Relaxed structures from a DFT study of a Si vacancy near the interface of SiO2 on the polar faces of 4H-SiC (model 3)

They can include metastable forms and reference structures, such as a clean host or a free molecule. Learned potentials proposed many of the starting structures, and made any amorphous part.

A periodic cell (C182H16O124Si237, charge -2, net moment 2 μB), relaxed in HSE06:
559
Lattice="10.6704 11.089 0 -11.524 11.089 0 -0.2774 0.1456 26.3739" pbc="T T T"
C 4.117 4.499 0.604
C 3.268 7.492 0.588
C 3.682 15.579 0.62
C 2.845 18.567 0.589
C -0.971 3.016 0.738
C -5.591 9.64 0.688
C 5.503 9.655 0.685
C -3.496 11.875 0.685
C 7.604 11.884 0.675
C -6.498 12.615 0.707
C 4.596 12.618 0.715
C -1.399 14.101 0.742
C -4.391 14.856 0.679
C 6.699 14.857 0.687
C 0.035 0.055 0.755
C 1.953 2.184 0.754
C 1.15 5.223 0.751
C -1.806 5.97 0.795
C -4.792 6.707 0.775
C 6.309 6.715 0.764
C 0.329 8.175 0.8
C -2.588 8.978 0.82
C 8.509 8.978 0.824
C -8.687 10.411 0.838
C 2.406 10.415 0.842
C -0.394 11.144 0.761
C 1.524 13.273 0.763
C 0.721 16.309 0.758
C -2.232 17.057 0.801
C -0.096 19.262 0.8
Si -7.814 13.843 1.241
Si 0.723 3.5 1.347
Si -2.255 4.246 1.329
Si 2.861 5.745 1.267
Si -6.091 7.938 1.313
Si 5.006 7.947 1.302
Si -6.913 10.884 1.289
Si 4.181 10.889 1.295
Si -1.757 12.353 1.29
Si 9.342 12.357 1.285
Si -4.791 13.118 1.317
Si 6.305 13.119 1.32
Si 3.28 13.839 1.256
Si -2.68 15.333 1.331
Si -5.68 16.074 1.304
Si 5.412 16.07 1.317
Si 2.432 16.828 1.278
Si -0.11 6.457 1.375
Si -3.074 7.204 1.357
Si 2.025 8.662 1.381
Si -0.873 9.446 1.418
Si -3.925 10.18 1.377
Si 7.173 10.188 1.369
Si 0.294 14.587 1.353
Si -0.537 17.546 1.38
Si -3.499 18.295 1.358
Si 1.601 19.746 1.377
Si -1.298 20.536 1.417
Si -9.901 11.634 1.629
Si 1.193 11.635 1.635
C 0.743 3.5 3.235
C -2.247 4.239 3.22
C 2.881 5.733 3.176
C -3.086 7.217 3.238
C -6.094 7.941 3.206
C 5.005 7.944 3.196
C -3.935 10.161 3.246
C 7.164 10.165 3.239
C -6.932 10.888 3.201
C 4.163 10.89 3.204
C -1.799 12.364 3.208
C 9.3 12.367 3.204
C -4.8 13.112 3.202
C 6.297 13.112 3.205
C -7.806 13.852 3.165
C 3.29 13.85 3.176
C 0.315 14.588 3.24
C -2.674 15.326 3.22
C -5.669 16.07 3.192
C 5.425 16.069 3.203
C 2.453 16.82 3.186
C -3.511 18.306 3.237
C -0.103 6.46 3.255
C 2.035 8.668 3.264
C -0.925 9.426 3.29
C -0.528 17.55 3.259
C 1.611 19.755 3.263
C -1.349 20.517 3.289
C -9.912 11.633 3.416
C 1.183 11.633 3.421
Si 2.455 4.004 3.832
Si -3.526 5.476 3.845
Si 4.579 6.218 3.832
Si 6.719 8.435 3.849
Si -3.089 13.599 3.843
Si 8.009 13.6 3.843
Si -6.092 14.347 3.822
Si 5.005 14.345 3.828
Si 2.027 15.092 3.838
Si -3.953 16.565 3.841
Si 4.151 17.305 3.841
Si 0.308 1.795 3.913
Si -0.536 4.737 3.867
Si 1.606 6.945 3.874
Si -1.376 7.696 3.887
Si -4.379 8.432 3.857
Si -7.358 9.17 3.868
Si 3.738 9.17 3.865
Si -2.223 10.652 3.882
Si 8.876 10.655 3.877
Si -5.227 11.387 3.852
Si 5.871 11.388 3.852
Si -8.182 12.139 3.891
Si 2.913 12.137 3.896
Si -0.121 12.883 3.916
Si -0.964 15.827 3.868
Si 1.18 18.035 3.878
Si -1.802 18.788 3.886
Si 0.762 9.886 3.952
Si 0.339 20.977 3.952
C 2.46 4.002 5.73
C -3.523 5.476 5.735
C 4.583 6.218 5.723
C -4.38 8.428 5.746
C 6.719 8.431 5.736
C -5.227 11.383 5.741
C 5.871 11.384 5.74
C -3.09 13.602 5.735
C 8.007 13.602 5.736
C -6.085 14.346 5.716
C 5.012 14.346 5.722
C 2.032 15.092 5.736
C -3.949 16.566 5.731
C 4.157 17.307 5.733
C 0.319 1.789 5.787
C -0.528 4.74 5.755
C 1.607 6.952 5.761
C -1.381 7.695 5.772
C -7.361 9.175 5.758
C 3.735 9.175 5.753
C 0.755 9.902 5.819
C -2.233 10.647 5.769
C 8.867 10.649 5.763
C -8.197 12.136 5.772
C 2.899 12.135 5.775
C -0.11 12.878 5.79
C -0.954 15.831 5.756
C 1.182 18.043 5.766
C -1.806 18.787 5.77
C 0.333 20.993 5.821
Si -5.662 16.074 6.349
Si 0.757 3.515 6.393
Si -2.235 4.244 6.362
Si 2.884 5.722 6.379
Si -0.097 6.465 6.396
Si -3.092 7.2 6.375
Si -6.086 7.938 6.38
Si 5.012 7.937 6.368
Si 2.036 8.67 6.412
Si -0.958 9.414 6.421
Si -3.946 10.148 6.378
Si 7.155 10.149 6.372
Si -6.929 10.895 6.389
Si 4.168 10.893 6.387
Si -9.914 11.646 6.415
Si 1.181 11.641 6.411
Si -1.815 12.374 6.388
Si 9.285 12.375 6.389
Si -4.804 13.112 6.352
Si 6.295 13.112 6.354
Si -7.786 13.865 6.375
Si 3.312 13.863 6.374
Si 0.328 14.604 6.39
Si -2.663 15.333 6.359
Si 5.437 16.074 6.355
Si 2.458 16.812 6.382
Si -0.524 17.556 6.393
Si -3.519 18.291 6.367
Si 1.613 19.762 6.418
Si -1.382 20.507 6.417
C -2.227 4.249 8.235
C 5.011 7.936 8.244
C -4.804 13.107 8.226
C 6.291 13.108 8.229
C -7.792 13.862 8.248
C 3.304 13.862 8.249
C -2.653 15.338 8.233
C -5.661 16.075 8.225
C 5.434 16.075 8.235
C -3.51 18.294 8.243
C 0.761 3.514 8.272
C 2.88 5.726 8.259
C -0.092 6.475 8.277
C -3.086 7.203 8.252
C -6.09 7.936 8.264
C 2.029 8.677 8.288
C -0.956 9.418 8.305
C -3.946 10.139 8.261
C 7.156 10.142 8.251
C -6.938 10.892 8.264
C 4.159 10.891 8.262
C -9.919 11.648 8.303
C 1.176 11.643 8.299
C -1.809 12.368 8.257
C 9.289 12.37 8.256
C 0.334 14.603 8.273
C 2.455 16.815 8.266
C -0.517 17.566 8.277
C 1.608 19.767 8.302
C -1.379 20.512 8.301
Si -3.941 3.753 8.838
Si -4.37 14.843 8.831
Si -0.108 0.063 8.939
Si 2.04 2.29 8.94
Si -0.949 3.005 8.882
Si 4.151 4.491 8.89
Si 1.178 5.237 8.926
Si -1.798 5.979 8.887
Si -4.791 6.713 8.874
Si 6.306 6.714 8.861
Si 3.305 7.446 8.914
Si -2.657 8.914 8.929
Si -5.66 9.663 8.898
Si 5.444 9.656 8.881
Si -8.641 10.408 8.93
Si 2.454 10.396 8.923
Si -0.537 11.144 8.935
Si -3.518 11.871 8.863
Si 7.582 11.872 8.862
Si -6.522 12.625 8.876
Si 4.575 12.623 8.872
Si 1.612 13.37 8.922
Si -1.379 14.092 8.874
Si 3.725 15.578 8.891
Si 0.752 16.329 8.914
Si -2.226 17.07 8.878
Si 2.878 18.529 8.928
Si -0.098 19.289 8.949
Si -3.082 20.006 8.919
Si 0.329 8.192 8.955
C -0.949 2.994 10.746
C -3.938 3.755 10.694
C -4.785 6.718 10.745
C -3.52 11.856 10.727
C 7.574 11.86 10.725
C -6.528 12.624 10.744
C 4.562 12.621 10.749
C -1.375 14.081 10.746
C -4.36 14.844 10.687
C -5.205 17.808 10.729
C -0.116 0.071 10.84
C 4.147 4.497 10.762
C 1.172 5.24 10.809
C -1.783 5.984 10.762
C 3.299 7.449 10.791
C -2.648 8.905 10.835
C -5.667 9.659 10.783
C 5.442 9.652 10.757
C -8.647 10.414 10.821
C 2.448 10.399 10.813
C -0.543 11.153 10.838
C -9.476 13.386 10.841
C 1.616 13.377 10.823
C 3.715 15.578 10.777
C 0.748 16.332 10.807
C -2.206 17.075 10.756
C 2.868 18.523 10.831
C -3.069 19.996 10.824
C 0.333 8.205 10.867
C -0.092 19.303 10.862
Si -2.212 4.247 11.317
Si -5.224 4.985 11.305
Si -4.804 13.11 11.275
Si 6.292 13.11 11.277
Si -2.645 15.337 11.3
Si -5.655 16.078 11.292
Si -3.075 7.155 11.442
Si -6.079 7.923 11.395
Si 5.014 7.918 11.379
Si -3.949 10.141 11.39
Si 7.151 10.141 11.378
Si -6.94 10.913 11.423
Si 4.166 10.885 11.386
Si 1.177 11.644 11.437
Si -1.859 12.381 11.424
Si 9.237 12.393 11.432
Si 0.31 14.605 11.406
Si -3.505 18.25 11.427
Si 0.746 3.525 11.462
Si 2.871 5.714 11.479
Si -0.087 6.468 11.479
Si -9.05 8.703 11.495
Si 2.049 8.679 11.509
Si -0.949 9.433 11.519
Si -9.923 11.665 11.457
Si -7.758 13.888 11.493
Si 3.332 13.867 11.466
Si 2.444 16.792 11.473
Si -0.516 17.572 11.457
Si -1.379 20.535 11.512
C -2.202 4.262 13.129
C -5.249 4.991 13.115
C -4.778 13.084 13.079
C 6.278 13.085 13.081
C -2.607 15.352 13.117
C -5.65 16.087 13.098
C 5.039 7.887 13.243
C 7.137 10.111 13.245
C 0.543 3.486 13.294
C 2.896 5.815 13.305
C -6.076 7.888 13.265
C -3.968 10.118 13.261
C -6.936 10.906 13.325
C 4.183 10.876 13.264
C -9.933 11.687 13.33
C 1.177 11.68 13.316
C -1.907 12.395 13.345
C 9.164 12.39 13.342
C 0.283 14.613 13.282
C -3.493 18.202 13.346
C -0.079 6.488 13.376
C -3.077 7.11 13.359
C -9.019 8.724 13.423
C -7.571 13.789 13.372
C 3.365 13.872 13.438
C 2.435 16.768 13.427
C -0.488 17.584 13.371
C 2.065 8.71 13.458
C -0.948 9.467 13.47
C -1.375 20.556 13.464
Si -2.821 2.663 13.842
Si 4.6 6.122 13.823
Si -4.358 8.355 13.834
Si 6.734 8.354 13.822
Si -5.213 11.439 13.777
Si 5.89 11.418 13.755
Si -0.185 12.887 13.829
Si -3.23 13.753 13.845
Si 0.226 1.792 13.897
Si -3.562 5.262 13.879
Si 3.847 9.141 13.95
Si 2.932 12.11 13.904
Si -5.859 14.405 13.858
Si 5.22 14.392 13.88
Si -1.007 15.859 13.874
Si -3.986 16.363 13.858
Si 4.205 17.231 13.855
Si -0.588 4.777 13.959
Si 1.644 6.925 14.047
Si -1.381 7.68 14.016
Si -7.249 9.172 13.97
Si -2.322 10.665 13.986
Si 8.767 10.67 13.986
Si -8.219 12.185 13.972
Si 1.963 15.005 14.027
Si 1.222 18.09 14.024
Si -1.813 18.783 13.996
Si -10.295 9.999 14.059
Si 0.806 9.989 14.065
C -4.347 14.829 15.08
C 6.721 14.816 15.089
O 4.851 5.944 15.437
O 6.706 8.246 15.446
O 6.001 11.625 15.37
O -5.074 11.663 15.394
O -0.337 12.968 15.441
O -0.018 1.626 15.485
O -0.982 4.913 15.54
H -1.413 7.683 15.494
O -4.392 8.257 15.458
O 2.99 11.941 15.527
O -1.298 15.937 15.509
O 4.42 17.025 15.466
H -1.828 18.746 15.478
O -6.871 9.134 15.601
O 4.221 9.121 15.58
O -2.641 10.682 15.62
O 8.431 10.65 15.618
O -8.309 12.088 15.611
O 1.65 7.033 15.707
O -10.09 10.182 15.705
O 1.004 10.261 15.71
O 1.623 14.731 15.66
O 1.344 18.272 15.663
H -3.912 3.724 16.172
H -4.359 14.826 16.164
O 1.097 3.812 16.447
Si -3.985 11.098 16.442
Si 7.084 11.073 16.432
Si -5.543 8.738 16.483
Si 5.541 8.711 16.468
Si 0.589 13.743 16.503
Si -9.277 11.277 16.63
Si 1.971 11.263 16.581
Si 0.457 2.406 16.825
Si 4.694 6.018 17.027
Si -0.432 4.643 17.091
Si -0.997 15.984 17.091
Si 4.296 17.125 17.062
Si 1.448 17.849 17.217
Si 1.803 6.608 17.272
O -4.796 9.947 17.266
O 6.28 9.92 17.26
O 1.278 12.546 17.322
O 7.444 12.257 17.444
O 3.188 5.823 17.488
O -5.868 7.52 17.495
O 5.215 7.497 17.48
O -10.188 12.308 17.508
O -3.589 12.268 17.465
O -0.418 14.528 17.498
O 0.177 16.964 17.51
O 2.761 16.971 17.487
O -0.784 3.079 17.654
O -5.998 15.928 17.749
O 0.586 5.743 17.798
O -8.388 10.586 17.793
O 2.737 10.552 17.797
O 5.079 15.927 17.785
O -1.707 5.455 17.952
O -2.183 16.595 18.019
O 1.835 7.812 18.384
O 1.411 18.951 18.402
Si 7.189 12.738 18.935
Si -3.903 12.752 18.948
O 6.631 14.249 19.016
O -4.472 14.258 18.981
Si -5.786 15.185 19.157
Si 5.33 15.185 19.196
Si -1.428 6.244 19.322
O -0.585 7.665 19.42
Si 2.599 10.523 19.406
Si -8.506 10.551 19.402
Si -1.881 17.372 19.436
O -0.992 18.743 19.43
O -7.031 14.257 19.614
O 4.066 14.267 19.642
Si 0.922 8.195 19.674
O -4.971 11.771 19.681
O 6.095 11.776 19.676
Si 0.51 19.313 19.709
O -9.914 9.829 19.839
O 1.185 9.811 19.805
O 8.569 12.585 19.765
O -2.515 12.704 19.784
O -2.897 6.692 19.89
O -7.249 9.631 19.891
O 3.856 9.615 19.903
O -3.327 17.786 20.006
O -8.444 12.034 20.069
O 2.661 12.018 20.059
O -5.082 5.231 20.312
O -5.517 16.305 20.29
O -0.708 5.222 20.396
O -1.103 16.272 20.355
O -5.191 7.882 20.466
O 5.896 7.863 20.521
Si -4.262 6.573 20.702
Si -7.658 13.278 20.749
Si 3.44 13.261 20.755
Si -4.738 17.631 20.765
Si -6.295 8.935 20.996
Si 4.792 8.936 21.027
O 1.384 7.633 21.147
O 0.965 18.704 21.155
Si -5.232 11.691 21.286
Si 5.865 11.691 21.282
Si 8.647 12.72 21.358
Si -2.467 12.791 21.387
O -5.502 10.16 21.727
O 5.599 10.16 21.738
O -6.48 12.636 21.662
O 4.612 12.626 21.677
O -8.567 14.157 21.747
O -1.606 3.115 21.762
Si -0.736 4.467 21.8
O 2.507 14.127 21.752
O -2.104 14.29 21.826
Si -1.158 15.592 21.814
O -7.252 8.123 22.011
O 3.829 8.144 22.044
O 9.695 11.676 22
O -1.395 11.773 22.026
O -3.912 12.329 21.977
O 7.19 12.314 21.973
O 2.814 5.716 22.1
O 2.391 16.777 22.086
O -3.912 6.423 22.286
Si 2.478 7.293 22.279
O -4.407 17.418 22.343
Si 2.08 18.358 22.276
O 0.718 4.147 22.417
O 0.281 15.233 22.421
Si 2.311 4.267 22.608
Si 1.881 15.335 22.611
O -1.859 16.66 22.785
O -1.478 5.399 22.877
O 8.801 9.571 23.282
O -2.359 9.672 23.283
Si -2.848 6.001 23.408
Si 9.511 11.018 23.45
Si -3.272 17.046 23.417
Si -1.6 11.089 23.464
O 2.031 7.618 23.847
O 1.635 18.67 23.843
O -11.218 11.036 24.128
O -0.133 11.051 24.135
O 2.72 4.196 24.196
O -2.369 7.292 24.244
O 2.262 15.275 24.203
O -2.933 18.318 24.331
Si -3.008 8.733 24.428
Si -3.46 19.81 24.441
O -3.491 5.041 24.516
O 6.457 8.687 24.527
O 8.583 11.85 24.465
O -2.498 11.952 24.486
O -3.722 15.922 24.462
O -4.61 8.585 24.56
O -6.235 15.26 24.613
O -7.101 9.072 24.693
O 3.962 9.13 24.699
O -5.11 11.061 24.679
O 5.918 11.168 24.699
O -4.458 13.483 24.689
O 6.832 13.575 24.672
O 4.803 15.103 24.652
O 4.074 6.42 24.771
O 3.669 17.452 24.775
Si -7.903 7.699 25.05
Si 3.168 7.748 25.046
Si 3.914 4.836 25.107
Si 3.474 15.873 25.122
Si -5.686 9.641 25.212
Si 5.376 9.716 25.204
Si -3.939 12.07 25.21
Si 7.168 12.103 25.196
Si -4.769 14.955 25.199
Si 6.312 14.98 25.209
Si -10.701 11.486 25.578
Si 0.391 11.491 25.585
O 1.362 1.967 25.729
O 0.935 13.06 25.737
O -2.533 9.407 25.811
O 8.569 9.384 25.814
O -9.352 10.557 25.805
O 1.739 10.56 25.809
H -1.215 3.185 26.015
H 0.815 5.359 26.027
H 6.051 6.865 26.044
H -6.766 12.742 25.983
H 4.321 12.749 25.992
H -1.64 14.269 26.019
H 0.39 16.446 26.034
H -2.056 6.136 26.079
H -5.047 6.849 26.056
H 0.049 8.332 26.078
H -2.478 17.223 26.087
H -0.378 19.419 26.078
